According to PET-OMat-S (machine-learned potential), In3GaP2Sb2 (space group C2/m) has a bulk modulus of 53 GPa.
At the PET-OMAD-S+D3(BJ) (machine-learned potential) level, YInCu2O4 (space group P-3m1) (1 + 1 superlattice) shows a bulk modulus of 130 GPa.
According to r2SCAN, Sr3CaBi6 (space group C2) has a bulk modulus of 38 GPa.
According to PBEsol, LaNi3Si (space group P4mm) has a bulk modulus of 130 GPa.
According to MACE-MPA-0 (machine-learned potential), AgNi4Zn5 (space group P4/mmm) has a bulk modulus of 120 GPa.
According to PBEsol, CdZn3SeTe3 (space group Pmm2) has a bulk modulus of 51 GPa.
According to HSE06, Fr2TlScCl6 (space group Fm-3m) has a bulk modulus of 18 GPa.
According to PBEsol, GaAlB3N5 (space group R3m) has a bulk modulus of 270 GPa.
According to EAM (force field), PdPt5Ag2 (space group Immm) has a bulk modulus of 248 GPa.
At the PET-MAD-S 1.6 (machine-learned potential) level, TlSeS (space group P2_1/c) shows a bulk modulus of 26 GPa.
According to PBEsol, TaRuIrRh (space group Pmmm) has a bulk modulus of 319 GPa.
According to PET-OMat-S (machine-learned potential), YTiMoIr2 (space group I-4m2) has a bulk modulus of 158 GPa.
At the SevenNet-l3i5 (machine-learned potential) level, In3Sn2GeSb3 (space group R3) shows a bulk modulus of 30 GPa.
At the PBEsol level, AgAl6 (space group C2/m) shows a bulk modulus of 88 GPa.
At the MACE-MPA-0 (machine-learned potential) level, Y2ZnNiB2N2 (space group P-4m2) shows a bulk modulus of 166 GPa.
At the PBEsol level, Be3CdS2Se2 (space group R3m) shows a bulk modulus of 74 GPa.